Simulation summary

With MACE-MPA-0 (machine-learned potential), we obtain for Nb2ScYO8 in P2 a θD^el of 373.5 K. With rVV10, we obtain for a two-dimensional crystal of ThCaBr6 in Pmma (2-layer) (remark: doubtful: the cell may not be fully relaxed) a valence band maximum below the vacuum level of 6.56 eV.